Calculated properties

formula & symmetry & system & theory & remark & result \\
\hline
Cs$_2$LiIrBr$_6$ & #164 & - & DFT (LDA) & doubtful & hole effective mass (harmonic mean over directions) 2.303 m_e \\
Ca$_2$Ir$_4$ZnP$_3$ & #115 & Zn$_{\mathrm{P}}^{×}$ defect (5-fold site), 30-atom host supercell & DFT (r2SCAN) & - & average nearest-neighbor outward relaxation at the defect site 0.138 Å; largest displacement of a host atom 0.406 Å \\
Pu$_2$TaRh$_9$ & #164 & - & WC & doubtful: it includes the strain energy of another functional's geometry & E$_{mix}$ (ref. PuRh$_3$ and TaRh$_3$, both Pm-3m) 15.07 meV atom⁻¹ \\
LaZnSi & #194 & - & DFT-PBEsol & without LO-TO splitting & ω$_{max}$(Γ) 331 cm^-1 \\
Nb3W2Mo4 & P-3m1 & (10-10) surface, 7.8 Å film & hybrid DFT (HSE06) & doubtful: it includes the strain energy of another functional's geometry & specific surface energy 3.43 J m-2 \\
CsCl-type LuCd & - & (110) surface, 15.3 Å thick & WC & doubtful: it includes the strain energy of another functional's geometry & specific surface energy 1.18 J m-2 \\
KCuTe & #194 & (11-20) surface, 8.8 Å thick & DFT (r2SCAN) & - & specific surface energy 0.38 J m-2 \\
Sc$_5$SbTe$_4$ & #87 & Br$_{\mathrm{Te}}$ defect, site fraction 1/12 & DFT-PBEsol & - & density of states within about 0.4 eV of the Fermi energy 0.713 states/eV per atom \\
Hf$_5$In$_2$ & #12 & - & DFT-PBEsol & - & Debye temperature (elastic) 212.6 K \\
Ba$_6$GaSb$_2$ & #157 & O$_{\mathrm{i}}^{×}$ defect, relative to the pure elements, supercell of 27 atoms & DFT (r2SCAN) & - & defect formation energy -5.40 eV \\
SrSiAs$_2$O$_8$ & #12 & (100) surface, 3.9 Å thick & r2SCAN+D4 & - & valence band maximum below the vacuum level 6.30 eV \\
Sr3Al3Ge2SbO14 & P321 & - & DFT (r2SCAN) & - & unit cell dimension a 8.311 Å; c-axis length 5.052 Å \\
MnHfSb$_2$ & #164 & (10-10) surface, 6.9 Å thick & HSE12 & doubtful: it includes the strain energy of another functional's geometry & specific surface energy 0.85 J m-2 \\
CsRbTe$_3$ & #9 & V$_{\mathrm{Te}}^{×}$ defect (site 3 of 3), relative to the pure elements, supercell of 30 atoms & hybrid DFT (HSE06) & doubtful: it includes the strain energy of another functional's geometry & defect formation energy 0.49 eV \\
Ti$_2$Cr$_2$GaS$_8$ & #44 & - & DFT (r2SCAN) & - & density of states within about 0.4 eV of the Fermi energy 0.117 states/eV per atom; DOS spin polarization near E$_F$ 61.11 %; maximum site-projected spin moment 2.800 μ_B \\
Ti$_2$Pt$_2$SSe$_7$ & #156 & V$_{\mathrm{Pt}}^{×}$ defect (site 2 of 2), 36-atom host supercell & HSE06+D3(BJ) & doubtful: the average over energy may be far from the value at the Fermi level itself, and can even change the other way & density of states within about 0.4 eV of the Fermi energy 0.153 states/eV per atom \\